Computed values

[r2SCAN+rVV10] YIrC (space group P4/mmm): net magnetic moment μ = 0.00 μ_B/atom
[r2SCAN+rVV10] SnCoHfLi (space group F-43m): net magnetic moment μ = 0.00 μ_B/atom
[r2SCAN+rVV10] Li12NaKS7 (space group P4/nmm): net magnetic moment μ = 0.00 μ_B/atom
[DFT (r2SCAN)] LiH2PO4 (space group Pna2_1): net magnetic moment μ = 0.00 μ_B/atom